Calculated properties

At the PBE level, Ba2SrHfTi2O9 (No. 156) shows a maximum zone-centre vibrational frequency of the computational cell of 779.2 1/cm. According to LDA, rutile VO2 (1 0 0) (6.9 Å slab) has a magnetization M of 0.3 μB/atom.